r²SCAN+U shifted to the HSE06 gap gives Na2CdMoF8 (C2/m, monoclinic) a calculated energy difference ΔE (absorption onset minus band gap) of 2.91 eV, an E_onset (direct absorption, α = 10/μm) of 5.77 eV, a direct contribution to the absorption coefficient at 589 nm of 0.00 per μm and an ideal solar cell efficiency for a 0.5 μm thick absorber with direct absorption only of 0.4 %. r²SCAN + SOC predicts that RhZr6Br15 (Im-3m, cubic) has a valence-band spin-orbit splitting ΔSO of 0.13 eV, a valence-band spin splitting of 0.00 meV, a VB spin-splitting coefficient α of 0.00 eV Å, a conduction-band split-off energy of 0.018 eV and a conduction-band spin splitting of 0.00 meV.